DFT results

HfTe3 [P2_1/m, #11]; r²SCAN+D3(BJ); atomic volume: 29.0 Å3/atom
Ti3MoGa2 [Cmmm, #65]; r²SCAN; atomic volume: 15.6 Å3/atom